Computed values

When the reaction H* + H* → H2(g) (recombinative desorption) at facing atoms of two dimer rows (Si-H and Si-H) on H-terminated Si(001)-(2×1) (periodic surface cell, 2.36 nm²) is calculated with HSE06-D3(BJ)//r²SCAN+rVV10 (remark: r2SCAN+rVV10 missed its lab check on barriers), the E_act is 2.63 eV and the reverse activation energy from the adsorbed products is 0.34 eV.
When the reaction SiCl2(g) + H* → SiHCl2* (insertion in a surface bond) at a surface Si atom on Si(001)-(2×1):H with a single Ge atom directly beneath the reaction site (periodic surface cell, 2.36 nm²) is calculated with r²SCAN+rVV10 (remark: not checked against measurements), the transition-state energy relative to the adsorbed state is 0.56 eV, the transition-state energy relative to the separated reactants is -0.07 eV, the barrier for the reverse reaction is 1.94 eV and the overall reaction barrier, maximum energy rise from any state to a subsequent state is 0.56 eV.
We ran RPBE//r²SCAN+rVV10 on the reaction C4H10O3P* → C4H9* + HO3P* at a full inhibitor layer of butylphosphonic acid (bound by BuPO3H2 → PC4H10O3* + H*; 3.8 per nm²) on clean C54-TiSi2(001) (simulation cell cross-section 1.57 nm²) (remark: r2SCAN+rVV10 missed its lab check on layers' densities and losses; the slab has a lower form) and found that its ΔE‡ is 3.13 eV.
We ran ωB97M-V//r²SCAN+rVV10 with a CCSD(T) cluster correction on the etch step (*NH)2(*O)SiF + HF(g) + HF(g) → (*NH)(*O)SiF2···*NH2 + HF(g) (HF adding across the Si-N back bond, with a second HF as the proton's relay; NH in place of two of the site's O neighbours) on hydroxylated (101) surface of α-cristobalite SiO2 with 4.9 single silanol groups nm⁻² (1.63 nm^2 surface supercell) (remark: r2SCAN+rVV10 missed its lab check on barriers; a higher saddle may lie on the way; the saddle covers only a later part of the step) and found that its ΔE‡ relative to the adsorbed state is 0.46 eV and its transition-state energy relative to the separated reactants is -0.34 eV.
When the etch step CH3F(g) → CH3 (on 1 N) + F (on 1 Ga) (CH3F breaking its C-F bond) on bare (10-10)-oriented GaN substrate (supercell cross-section 0.99 nm²) is calculated with RPBE//r²SCAN+rVV10 (remark: not checked against measurements), the intrinsic activation barrier (referenced to the adsorbed reactants) is 1.19 eV, the transition-state energy relative to the separated reactants is 1.12 eV and the reverse activation barrier is 3.21 eV.
When the reaction Ru(C5H5)* + H2 → RuH* + CpH on amorphous Si3N4 with 4.3 NH2 and 4.3 NH per nm², carrying the product of N-H* + RuCp2 → N-Ru(C5H5)* + CpH (simulation cell cross-section 1.16 nm²) is calculated with HSE06-D3(BJ)//r²SCAN+rVV10 (remark: not checked against measurements; from a constrained structure, not a true saddle; its edge-sharing tetrahedra may be unusually reactive; one patch of a glass that a learned potential made; the reference surface relaxed to a lower form; the slab has a lower form; the surface rearranged as it relaxed), the ΔE‡ (from the adsorbed state) is 0.83 eV and the transition-state energy relative to the separated reactants is 0.72 eV.
When the etch step *ReF2 + *F → ReF3(g) (the Re is an adatom, and takes F from the terrace) on Re(0001) whose terrace holds 1.0 F atoms per nm² (1.05 nm^2 surface supercell) is calculated with rev-vdW-DF2//r²SCAN+rVV10 (remark: not checked against measurements), the E_act is 0.54 eV and the reverse activation energy from the adsorbed products is 0.57 eV.
When the reaction C2H2(g) → C2H2* (addition to dangling bonds; one C atom bonds to the bare site) at a bare Si atom on otherwise H-covered 4H-SiC(0001) (a neighbouring Si bears H, 0.98 nm² cell) is calculated with HSE06-D3(BJ)//r²SCAN+rVV10 (remark: r2SCAN+rVV10 missed its lab check on barriers), the transition-state energy relative to the adsorbed state is 0.06 eV, the transition-state energy relative to the separated reactants is -0.15 eV, the barrier for the reverse reaction is 1.29 eV and the overall reaction barrier, maximum energy rise from any state to a subsequent state is 0.06 eV.
We ran HSE06-D3(BJ)//r²SCAN+rVV10 on the etch step *HfF4 + *O + HF(g) + HF(g) → *HfF4-F + *O-H + HF(g) (HF splitting its H-F bond over HfF4 and O, with a second HF as the proton's relay) on amorphous HfO2 with 6.7 F per nm² (at a site where one Hf atom starts bonded to O at 1.96, O at 2.03, O at 2.03, F at 2.16, F at 2.18, F at 2.25, F at 2.43 Å, 1.19 nm² cell) (remark: not checked against measurements; a barrierless path may exist; a higher saddle may lie on the way; one patch of a glass that a learned potential made; one site of one small amorphous model; the saddle covers only a later part of the step; the saddle may be that of another motion; the surface is metastable, as it has a lower form) and found that its activation energy referenced to the starting configuration of the path is 0.51 eV and its transition-state energy relative to the separated reactants is -1.54 eV.
When the reaction SiH2* → Si* + H2(g) (elimination from an adsorbed fragment; the group's H leaves with one of its own H atoms) bridging the two atoms of one dimer (Ge and Ge) on otherwise H-covered Ge(001)-2×1 (2.56 nm² cell) is calculated with rev-vdW-DF2//r²SCAN+rVV10 (remark: not checked against measurements; a higher saddle may lie on the way; the saddle covers only part of the step), the E_act is 1.62 eV and the reverse activation energy from the adsorbed products is 0.51 eV.
We ran r²SCAN+rVV10 on the reaction Si-O + NH3 → Si-NH2 + H-O of one molecule with one Si-O bond in hydrogen-free a-SiOC containing 9 at.% carbon (Si42C10O64 cell) (on average for 3 bonds taken as representative) (remark: barely checked against measurements; the glass is a bond-switching model; probably about 0.2 eV too low, to judge by coupled cluster on molecules; at some sites the attacked bond doesn't fully break; at some sites it includes the molecule's move from another atom, where it may react more easily) and found that its barrier height from the molecule's lowest-energy configuration adjacent to the bond is 2.03 eV.
We ran optB88-vdW//r²SCAN+rVV10 on the reaction O-H* + MoO2Cl2 → O-MoOCl2(OH)* on O-terminated TiN(111) with 1 ML O on the sites of the next N layer and H on 1/3 of the O atoms (simulation cell cross-section 0.93 nm²) (remark: r2SCAN+rVV10 missed its lab check on barriers; crowded by its periodic images; the adsorbed molecule is an ion) and found that its ΔE‡ (from the adsorbed state) is 0.06 eV.
When the etch step *Al + *OH + HF(g) + NH3(g) → *Al-F + H2O(g) + NH3(g) (HF turning OH into H2O, with NH3 as the proton's relay) on amorphous Al2O3 with an OH coverage of 7.2 nm⁻² (1.11 nm^2 surface supercell) is calculated with r²SCAN+rVV10 (remark: not checked against measurements; a barrierless path may exist; one patch of a glass that a learned potential made; the surface is metastable, as it has a lower form), the ΔE‡ relative to the adsorbed state is 0.34 eV, the transition-state energy relative to the separated reactants is -1.38 eV, the reverse activation energy from the adsorbed products is 0.48 eV and the overall energy barrier, desorption included (largest energy rise from any state to any later state) is 1.20 eV.
When the reaction TiCl4 → TiCl3* + Cl* on clean Co(0001) surface (simulation cell cross-section 0.84 nm²) is calculated with optB88-vdW//r²SCAN+rVV10 (remark: r2SCAN+rVV10 missed its lab check on barriers), the ΔE‡ (from the adsorbed state) is 0.23 eV and the transition-state energy relative to the separated reactants is -2.10 eV.
We ran rev-vdW-DF2//r²SCAN+rVV10 on the reaction aniline → NHPh* + H* (by N-H scission, on the surface's metal atoms) on bare tetragonal W2N(001), of the β-Mo2N type (simulation cell cross-section 1.46 nm²) (remark: r2SCAN+rVV10 missed its lab check on barriers; its electronic state is in doubt; the slab has a lower form) and found that its ΔE‡ (from the adsorbed state) is 0.87 eV and its transition-state energy relative to the separated reactants is -2.18 eV.
When the reaction F* + H* → HF (ligand's removal by adsorbed hydrogen; following HF → F* + H*) on Mo(110) clean surface (periodic surface cell, 1.12 nm²) is calculated with r²SCAN+rVV10 (remark: not checked against measurements), the E_act is 2.00 eV, the reverse activation energy from the adsorbed products is 0.12 eV and the overall activation energy, largest rise from any state to a later one, with desorption included is 2.30 eV.